DFT results

When a free-standing (-101) film of 8 cation layers cut from monoclinic (P21/c) ZrO2 (with 3 H2O taken up on each face per 35 Å² cell) is calculated with one-shot HSE06 on r²SCAN+rVV10 orbitals and geometries (remark: not checked against measurements; sensitive to the arrangement of H; the k-mesh can miss a band edge), the electron affinity (from the bulk band edge, mean of both faces) is 1.82 eV.

We ran one-shot HSE06 on r²SCAN+rVV10 orbitals and geometries on a free-standing (001) film of 6 cation layers cut from monoclinic (P21/c) HfO2 (with 4 H2O taken up on each face per 26 Å² cell) (remark: not checked against measurements; some molecules are loosely bound and turn easily; sensitive to the arrangement of H; the k-mesh can miss a band edge) and found that its electron affinity (from the bulk band edge, mean of both faces) is 1.71 eV.

When a slab model of the tetragonal Hf$_{0.5}$Zr$_{0.5}$O$_{2}$ (101) surface (P42/nmc, free-standing, 5 cation layers) (indexing cell: 3.6 × 3.6 × 5.2 Å, cation order: alternating Hf/Zr planes, NH$_{3}$ coverage: 1 per 45 Å² cell on each face) is calculated with one-shot HSE06 on r²SCAN+rVV10 orbitals and geometries (remark: not checked against measurements; it may have no barrier to the lower form; sensitive to the arrangement of H; only metastable; the k-mesh can miss a band edge), the electron affinity (from the bulk band edge, face with the higher vacuum level) is 0.97 eV and the electron affinity (from the bulk band edge, face with the lower vacuum level) is 0.77 eV.